Simulation summary

the gas-phase dissociative electron attachment e⁻ + SnH3(OMe) → SnH3 + OCH3⁻ was studied in PBE0-D3(BJ)//ωB97X-D3(BJ) (remark: not checked against measurements), where its reaction threshold energy from thermochemistry at 0 K equals 1.69 eV. Within PBE0-D3(BJ)//ωB97X-D3(BJ), dissociative ionization of gaseous InH₃ into InH₂ + H⁺ + 2 e⁻ by electron impact (remark: not checked against measurements) is found to have a reaction threshold energy from thermochemistry at 0 K of 16.55 eV. the gas-phase ion-pair formation e⁻ + Hf(NEt2)3 → Hf(NEt2)2⁺ (rearranged) + NEt2⁻ + e⁻ was studied in ωB97M-V//ωB97X-D3(BJ) (remark: not checked against measurements), where its reaction threshold energy from thermochemistry at 0 K equals 8.38 eV. the gas-phase dissociative electron attachment e⁻ + AlCl(NCO) → Al(NCO)⁻ + Cl was studied in PBE0-D3(BJ)//ωB97X-D3(BJ) (remark: not checked against measurements), where its reaction threshold energy from thermochemistry at 0 K equals 2.81 eV.